Calculated properties

TiW2Mn [P4/nmm] / r2SCAN / single-crystal elastic constant C11 380 GPa / single-crystal elastic constant C12 215 GPa / single-crystal elastic constant C13 169 GPa / single-crystal elastic constant C33 421 GPa / single-crystal elastic constant C44 89.4 GPa / single-crystal elastic constant C66 118 GPa
C8H10O3 [P21] / r²SCAN+rVV10 / energy separation between the two highest valence bands 0.13 eV
ErP5O14 [C2/c] / HSE06 (remark: 4f levels left out) / calculated band-gap energy 7.49 eV
YAuGa5 [P4/mmm] / r2SCAN / spectral reflectance R(λ) at 450 nm 66 % / spectral reflectance R(λ) at 550 nm 67 % / spectral reflectance R(λ) at 633 nm 63 % / spectral reflectance R(λ) at 650 nm 62 %
TlAgSO4 [P63] / r2SCAN / average Tl Bader charge 0.87 e / average Ag Bader charge 0.73 e / average S Bader charge 4.03 e / average O Bader charge -1.41 e
Th2Zn17-type Sm2Fe15Al2 / r2SCAN / bulk modulus 120 GPa
Ti3MnCo2 [P4/mmm] / r2SCAN / abs. cross section per particle volume (small sphere in water, 400–700 nm) 7.7 μm²/μm³ / abs. cross section per particle volume (small sphere in water, 700–1350 nm) 3.8 μm²/μm³
Au4Zn3 [R-3] / r2SCAN / density of states at the Fermi level with spin-orbit coupling 0.25 per eV per atom
Ta2BSb [P63/mmc] / r2SCAN / N(EF) 0.27 per eV per atom
C12H33F12N6NaO12Si2 [P-1] / r²SCAN+rVV10 / mean F Bader volume 14.0 Å3
Ti3Ge [Pmmn] / r2SCAN / mean Ti Bader volume 13.5 Å3 / mean Ge Bader volume 23.4 Å3
Cu2GaSe3 [Cc] / r2SCAN / bulk resistivity times mean free path along the axis where the product is largest 34.4 ×10⁻¹⁶ Ω m²
BaIn2Sn [P21/m] / r2SCAN / Ba-5d N(EF) per eV per Ba atom 0.42 / In-5s N(EF) per eV per In atom 0.075 / In-5p N(EF) per eV per In atom 0.29 / Sn-5s N(EF) per eV per Sn atom 0.044 / Sn-5p N(EF) per eV per Sn atom 0.20
Cs4CaCd3Br12 [Im-3m] / r²SCAN+rVV10 / ΔEf -1.67 eV per atom
Sc2Ti2N3 [C2/m] / r2SCAN / interband contribution to ε2 at 0.5 eV 50 / interband contribution to ε2 at 0.75 eV 33 / interband contribution to ε2 at 1 eV 26 / interband contribution to ε2 at 1.25 eV 23 / interband contribution to ε2 at 1.5 eV 15 / interband contribution to ε2 at 2 eV 15
PdAuF5 [P-1] / r2SCAN / dE_g/dP -9.1 meV/GPa / calculated dE_g/d ln V 0.28 eV / calculated direct-gap volume deformation potential aV 0.42 eV / d ln M/d ln V 0.06 / hydrostatic bulk modulus 31.3 GPa
Ta3SeBr7 [P3m1] / r²SCAN+SOC / spin-orbit-induced spin splitting in the valence band 19 meV / VB spin-splitting coefficient α 0.09 eV Å / spin-splitting energy ΔE (CB) 19 meV / SOC-induced spin-splitting parameter α (conduction band) 0.12 eV Å
Sr2TaPt7P3 [I-4m2] / r2SCAN / Sr-4d N(EF) per eV per Sr atom 0.24 / Ta-5d N(EF) per eV per Ta atom 1.06 / Pt-5d N(EF) per eV per Pt atom 0.37 / P-3p N(EF) per eV per P atom 0.33
Zr2NbSe4 [C2/m] / r2SCAN / single-crystal elastic constant C46 16.1 GPa
Sr2SnGeSe5 [Cmc21] / HSE06 / calculated band gap with SOC 0.00 eV
NiRuTeO6 [P-31c] / r²SCAN+U / plasma frequency ωp 0.66 eV / root-mean-square Fermi velocity 1.44 ×10⁵ m/s / electrical resistivity times electron MFP 171 ×10⁻¹⁶ Ω m² / smallest intraband plasma frequency 0.32 eV / Drude plasma energy (maximum over directions) 0.78 eV / electrical resistivity times electron mean free path (ρ·λ) for transport along the best axis 126 ×10⁻¹⁶ Ω m²
La2GaSe [Cmcm] / r²SCAN+rVV10 / interband contribution to ε2 at 0.5 eV 44 / interband contribution to ε2 at 0.75 eV 34 / interband contribution to ε2 at 1 eV 24 / interband contribution to ε2 at 1.25 eV 16 / interband contribution to ε2 at 1.5 eV 11 / interband contribution to ε2 at 2 eV 11
Sc4Ag2In5 [P2/m] / r2SCAN / Sc-3d N(EF) per eV per Sc atom 1.24 / Ag-4d N(EF) per eV per Ag atom 0.063 / In-5s N(EF) per eV per In atom 0.035 / In-5p N(EF) per eV per In atom 0.34
Mg2GaAs [R-3m] / r2SCAN / Ga–Ga nearest-neighbor distance 2.56 Å / shortest Mg–As bond length 2.58 Å / shortest Mg–Ga bond length 2.71 Å
Rb2IrCl4F2 [C2/m] / r²SCAN+rVV10 / mh* along b 4.3 mₑ / hole effective mass at 12° from the a axis 4.8 mₑ / hole effective mass at 12° from the normal to the ab plane 11 mₑ
Tl2TcF6 [P-3m1] / r2SCAN / mean atomic volume 16.5 Å3/atom
ThP2N4 [C2] / r2SCAN / energy above the convex hull 232 meV atom⁻¹ / atomisation energy per atom 5.50 eV per atom / density 6.80 g/cc / energy of formation including the spin-orbit interaction -0.949 eV per atom
VMnAs [P4/nmm] / r2SCAN / CIELAB lightness 75 / a* coordinate in CIELAB color space 2 / CIELAB b* 3 / colour coordinate C* (CIELAB) 3
La2YScSe6 [P21/c] / r²SCAN+rVV10 / average La Bader charge 1.88 e / average Y Bader charge 1.94 e / average Sc Bader charge 1.81 e / average Se Bader charge -1.25 e
Hf2Ni2Rh4B [I4/mmm] / r2SCAN / plasma frequency ωp 3.07 eV / root-mean-square Fermi velocity 2.96 ×10⁵ m/s / electrical resistivity times electron MFP 18.1 ×10⁻¹⁶ Ω m² / smallest intraband plasma frequency 2.62 eV / Drude plasma energy (maximum over directions) 3.27 eV / electrical resistivity times electron mean free path (ρ·λ) for transport along the best axis 16.2 ×10⁻¹⁶ Ω m²
Na2Y2UTe6 [C2/m] / r²SCAN+rVV10 / abs(m_spin) on U (SOC) 2.02 μ_B
NbVS4 [Cmm2] / r²SCAN+SOC / V orbital moment for magnetization along the a axis -0.005 μ_B / orbital moment of V for c-axis magnetisation -0.007 μ_B